Q: What does r²SCAN+rVV10 give for the hydroxylated (111) surface of MgO bearing 13.1 bridging OH groups per nm², following uptake of 6.6 HCl molecules per nm² (0.92 nm² cell) (remark: a rebuilt layer, which a real surface needn't reach)?
A: The vacuum level shift relative to the unmodified surface, referenced to the electrostatic potential deep in the slab is 3.92 eV.

Task: estimate the binary-encounter-Bethe (BEB) theory on G0W0 levels//ωB97X-D3(BJ) result for gaseous Co(CO)2(NO)(PH3) (name: dicarbonyl(nitrosyl)(phosphine)cobalt) (remark: not checked against measurements; spin-contaminated).
Answer: maximum total EI cross section 17.9 Å² and electron ionization (EI) cross-section peak energy 92 eV

Q: What does r²SCAN on HSE06 geometries give for a Ga-on-P antisite in GaP (charge +1, spin 3/2, about Td symmetry, nucleus: P with 4 Ga at 2.35 to 2.36 Å, 7.72 Å from the atom with the most spin, mean of 12 alike) (remark: the ground state is unsure; the isotropic part lacks core polarization)?
A: The isotropic ³¹P hyperfine coupling constant is 8.33 MHz and the ³¹P anisotropic hyperfine coupling constant b (A∥ = a + 2b) is 2.10 MHz.

Q: What does vdW-DF2 give for W(NtBu)2(NMe2)2 adsorbed on bare Al(111) (coverage 0.69 per nm², intact) (remark: the same calculation in r2SCAN+rVV10 missed its lab check)?
A: The adsorption energy (negative if bound) is -0.75 eV.

Task: estimate the r²SCAN+rVV10 result for the etch step (*O)3SiF + Cl2(g) → (*O)2SiClF + *OCl (Cl2 breaking the Si-O back bond) on α-quartz SiO2(10-10) with 7.6 vicinal silanols per nm² (1.31 nm² cell) (remark: this method missed its lab check on barriers; a lower path may exist; the reference surface relaxed to a lower form).
Answer: Ea (from the adsorbed state) 3.73 eV, transition-state energy minus the sum of the isolated reactant energies 3.36 eV, backward activation energy Ea,b 1.03 eV and largest energy rise from any state to a later one on the reaction profile (overall barrier) 3.73 eV

Task: estimate the HSE06 on r²SCAN geometries result for an O atom (bonded to 3 Ga; 2.02 Å from the defect) at interstitial H (charge +1; as a hydroxyl; nearest metals Ga at 2.4 Å, Ga at 2.5 Å, Ga at 2.7 Å, Ga at 2.7 Å and In at 3.5 Å) in amorphous In-Ga-O with In:Ga = 1:5 (remark: such values missed their lab check; a learned potential made the glass; includes a lasting rearrangement of the glass).
Answer: ¹⁷O NMR quadrupolar coupling parameter C_Q 4.97 MHz

Q: What does r²SCAN on r²SCAN+rVV10 geometries give for a surface Y atom (bonded to 5 O, and to O of the adsorbate; 1.2 Å below the adsorbate-free surface's top heavy atom) beside the adsorbed product of the step OH* + CF3COOH → O2CCF3* + H2O on OH-terminated bixbyite Y2O3(111) with a bridging OH density of 3.1 nm⁻² (coverage 0.52 per nm²) (remark: the product may have lower forms)?
A: The Bader effective charge of yttrium in the ground state is 2.22 e and the Bader charge of Y with the core hole (hole charge included) is 2.53 e.

Q: What does HSE06//r²SCAN+rVV10 give for the removal of one surface atom as Si(g) on S-adsorbed Si(100) (θ = 10.2 S/nm², clean starting surface: p(2×2), buckled dimers) (1.18 nm² cell) (remark: not checked against measurements; a rebuilt layer, which a real surface needn't reach; an upper bound)?
A: The ΔE_rem (minimum over sites found, any ligands supplied by the surface) is 5.95 eV.